Formula, System, Functional, Remark, Quadrupole coupling C_Q of ⁷¹Ga [MHz], Field-gradient asymmetry η
amorphous InGaZnO4, "Ga atom (neighbours O at 1.81, 1.83 and 1.86 Å; H at 1.63 Å; nearest metal Zn at 2.69 Å; 1.63 Å from the defect) at an O vacancy holding one H (charge +1; as H on metal; the missing O was bonded to 1 In, 1 Ga and 1 Zn; nearest metals Zn at 2.0 Å, Ga at 2.0 Å, In at 2.5 Å, Ga at 2.7 Å and Ga at 3.1 Å)", LAK on r2SCAN geometries, such values missed their lab check; a learned potential made the glass, -13.0, 0.20